Simulation summary

baddeleyite (ZrO2), Zr-site Os (OsZr), spin-polarized, total moment 1 μB at charge state -3 and 0 μB at charge state -4, not the lowest-energy structure but a metastable one at charge state -3 / DD-r²SCAN (remark: one charge is never the lowest (negative U); such values missed their lab check) / vertical emission energy if radiative (electron capture at charge -3) 0.50 eV / vertical photoionization energy (electron release from charge -4) 2.34 eV
bixbyite In2O3, In-site Cu (CuIn), In site, CN = 6 (O), d_avg = 2.18 Å, M = 3 μB (q = +1), 2 μB (q = 0) / DD-r²SCAN (remark: the spin is unsure; such values missed their lab check) / vertical emission energy if radiative (electron capture at charge +1) 1.50 eV
beta-Ga2O3 (C2/m), Li on Ga's site, on the Ga site with 4 O neighbours at a mean 1.84 Å, net spin 1 μB at charge -1 and 0 μB at charge -2, in a metastable form at charge -2 / DD-r²SCAN (remark: such values missed their lab check) / vertical emission energy if radiative (electron capture at charge -1) 1.44 eV / vertical photoionization energy (electron release from charge -2) 4.29 eV
Si-I, Te substitutional next to an Au substitutional (TeSi–AuSi), N↑ − N↓ equivalent to 2 μB at q = +1 and 1 μB at q = 0 / HSE06 (remark: the spin is unsure; such energies were too low in their lab check) / vertical emission energy if radiative (electron capture at charge +1) 0.52 eV / vertical photoionization energy (electron release from charge 0) 0.84 eV / vertical emission energy if radiative (hole capture at charge 0) 0.30 eV / vertical photoionization energy (hole release from charge +1) 0.62 eV
wurtzite GaN (P63mc), interstitial Ga, net spin 1 μB at charge +2 and 0 μB at charge +1 / DD-r²SCAN (remark: such values missed their lab check) / vertical emission energy if radiative (electron capture at charge +2) 0.43 eV / vertical photoionization energy (electron release from charge +1) 2.41 eV / vertical emission energy if radiative (hole capture at charge +1) 1.28 eV / vertical photoionization energy (hole release from charge +2) 3.26 eV
beta-Si3N4, Si-site Ir (IrSi), N↑ − N↓ equivalent to 1 μB at q = 0 and 2 μB at q = -1 / HSE06 (remark: the spin is unsure; such energies were too low in their lab check) / vertical emission energy if radiative (electron capture at charge 0) 2.29 eV / vertical photoionization energy (electron release from charge -1) 3.77 eV / vertical emission energy if radiative (hole capture at charge -1) 2.00 eV / vertical photoionization energy (hole release from charge 0) 3.48 eV
zincblende Si0.5Ge0.5, Si-site Hg (HgSi), ordered compound, not a random alloy, M_tot(q = +1) = 3 μB, M_tot(q = 0) = 2 μB / DD-r²SCAN (remark: the spin is unsure; such values missed their lab check) / vertical emission energy if radiative (electron capture at charge +1) 0.97 eV / vertical photoionization energy (hole release from charge +1) 0.13 eV
α-quartz SiO2 (P3221), interstitial Pt, net spin 1 μB at charge +1 and 0 μB at charge 0 / DD-r²SCAN (remark: such values missed their lab check) / vertical emission energy if radiative (electron capture at charge +1) 3.36 eV / vertical photoionization energy (electron release from charge 0) 6.95 eV / vertical emission energy if radiative (hole capture at charge 0) 3.63 eV / vertical photoionization energy (hole release from charge +1) 7.22 eV
4H-SiC, interstitial Ir atom (Ir(i)), N↑ − N↓ equivalent to 0 μB at q = +3 and 1 μB at q = +2 / HSE06 (remark: one charge is never the lowest (negative U); such energies were too low in their lab check) / vertical emission energy if radiative (electron capture at charge +3) 1.50 eV / vertical photoionization energy (electron release from charge +2) 2.36 eV / vertical emission energy if radiative (hole capture at charge +2) 0.78 eV / vertical photoionization energy (hole release from charge +3) 1.64 eV
monoclinic HfO2 (P21/c), P on O's site, on the O site with 3 Hf neighbours at a mean 2.08 Å, net spin 0 μB at charge +7 and 1 μB at charge +6 / HISS (remark: it has rearranged away from the named sites; one charge is never the lowest (negative U); an unsure charge correction; such values missed their lab check) / vertical emission energy if radiative (electron capture at charge +7) 1.47 eV / vertical photoionization energy (electron release from charge +6) 5.65 eV
ZnGaInO4 (P2/m, #10), Zn on the Ga site (ZnGa), cation-ordered structure, total magnetic moment 1 μB for q = 0 and 0 μB for q = -1 / r2SCAN (remark: such energies were too low in their lab check) / vertical emission energy if radiative (electron capture at charge 0) 1.15 eV / vertical photoionization energy (hole release from charge 0) 0.65 eV
ordered Hf0.5Zr0.5O2 (Pc, #7), Hf-site Ga (GaHf), N↑ − N↓ equivalent to 1 μB at q = 0 and 0 μB at q = -1 / DD-r²SCAN (remark: the same atoms are lower as another defect; such values missed their lab check) / vertical emission energy if radiative (electron capture at charge 0) 3.57 eV
alpha-Al2O3 (R-3c), Os on Al's site, net spin 1 μB at charge 0 and 0 μB at charge -1 / DD-r²SCAN (remark: such values missed their lab check) / vertical emission energy if radiative (electron capture at charge 0) 2.99 eV / vertical photoionization energy (electron release from charge -1) 5.33 eV / vertical emission energy if radiative (hole capture at charge -1) 4.82 eV / vertical photoionization energy (hole release from charge 0) 7.16 eV
zircon-type HfSiO4, Hf-site vacancy (VHf), N↑ − N↓ equivalent to 1 μB at q = -1 and 0 μB at q = -2 / HISS (remark: one charge is never the lowest (negative U); such values missed their lab check) / vertical emission energy if radiative (electron capture at charge -1) 4.30 eV / vertical photoionization energy (electron release from charge -2) 7.58 eV / vertical emission energy if radiative (hole capture at charge -2) 0.63 eV / vertical photoionization energy (hole release from charge -1) 3.90 eV